Simulation summary

orthorhombic WLaO4 (space group Cmmm, no. 65), in the ScWO4 lattice; DFT-r2SCAN; lowest zone-center optical phonon frequency (negative if imaginary): -286.5 cm-1
tetragonal Al3Rh2Mn (space group P4/mmm, no. 123), -1.5% biaxial strain parallel to (001); DFT-r2SCAN; lowest zone-center optical phonon frequency (negative if imaginary): 120.6 cm-1
trigonal IrRuSrSe6 (space group P312, no. 149); DFT-PBEsol; lowest zone-center optical phonon frequency (negative if imaginary): -58.21 cm-1
MoPt4 (space group I4/m), -1% biaxial strain in the (001) plane; DFT-PBEsol; lowest zone-center optical phonon frequency (negative if imaginary): 122.7 cm-1